Calculations on the ligand transfer F* + SiHCl(CH3)2 → Cl* + SiHF(CH3)2, which hands Cl to a top In atom (originally bonded to 6 F) on InF3(01-12) (1.17 nm² cell) with r2SCAN+rVV10 yield an interatomic Cl-In distance in the activated complex (bond made by the reaction) of 2.53 angstrom, an interatomic Si-F distance in the activated complex (bond made by the reaction) of 2.13 angstrom, a Si-Cl separation at the saddle point (bond broken in the reaction) of 2.24 angstrom, a F-In separation at the saddle point (bond broken in the reaction) of 3.29 angstrom and a lower bound on the imaginary frequency of the transition state of 52 cm^-1.